At the DFT-r2SCAN level, LiAl4O5(OH)3 (Cm) shows a highest piezoelectric coupling k² for thickness-longitudinal vibration of 8.0 %, a d_33,max of 5.6 pC/N, a maximum longitudinal piezoelectric stress coefficient of 1.50 C/m2, a maximum e31,f of 0.34 C/m2, a maximum longitudinal piezoelectric voltage coefficient of 52.5 mV m/N and a highest thin-film figure of merit for energy harvesting (e31,f²/ε) of 1.3 GPa.
According to DFT-r2SCAN, LiErMgWN4 (Pc) has a highest piezoelectric coupling k² for thickness-longitudinal vibration of 35.7 %, a d_33,max of 94.8 pC/N, a maximum longitudinal piezoelectric stress coefficient of 2.54 C/m2, a maximum e31,f of 3.09 C/m2, a maximum longitudinal piezoelectric voltage coefficient of 247.7 mV m/N and a highest thin-film figure of merit for energy harvesting (e31,f²/ε) of 49.2 GPa.